formula	symmetry	system	theory	average volume per atom [Å³ per atom]
Cd3S2Te	Immm	-	r²SCAN	23.0
Rb4CuAgP2	C2/m	C2/m order with 33% unlike pairs	HSE06	31.0
InMn	P4/mmm	-	PBEsol	16.3
CdGeAs2	P-4m2	-	r²SCAN	25.4
In4Rh2Mn	P4/mmm	-	r²SCAN+rVV10	18.5
Mg3Pb3S2Se4	P-3m1	-	SevenNet-l3i5 (machine-learned potential)	24.4
LiNCO	R-3	-	r²SCAN+D3(BJ)	12.6
VTi3O8	Immm	-	PET-OMat-S (machine-learned potential)	10.6
CdLiCsSe2	P2/m	-	PET-MAD-S 1.6 (machine-learned potential)	28.9
ZnCd4S5	R3m	-	PET-MAD-S 1.6 (machine-learned potential)	24.2
BiTiCaNaO6	F-43m	-	HSE06	12.5
GaHf4O8	F-43m	-1.5% (001) biaxial strain	CHGNet 0.3.0 (machine-learned potential)	15.3
Mg2GeSe4	Fd-3m	-	HSE06	22.8
Zn2Ir2TiHfMg2	P-4m2	-	r²SCAN+SOC	15.8
PdPtGeSi	Pm	-	SevenNet-0 (machine-learned potential)	16.0
WSeTe	C2/m	ordered C2/m structure with 65% unlike-atom pairs	PET-OMAD-S+D3(BJ) (machine-learned potential)	21.1